Simulation summary

With r²SCAN+U+rVV10, we obtain for tetragonal silver iron iodide (Ag₂FeI₄) (No. 121) a max. atomic-sphere spin moment m_s of 3.60 μB.

Calculations on trigonal rubidium chromium molybdenum oxide (RbCrMo₂O₈) (No. 164) with r²SCAN+U yield a max. atomic-sphere spin moment m_s of 2.37 μB.

With r²SCAN+rVV10, we obtain for C10H8MnO6 (C2/c) a max. atomic-sphere spin moment m_s of 4.06 μB.

Calculations on YTaCo2 (P4/mmm) with r2SCAN meta-GGA yield a max. atomic-sphere spin moment m_s of 1.48 μB.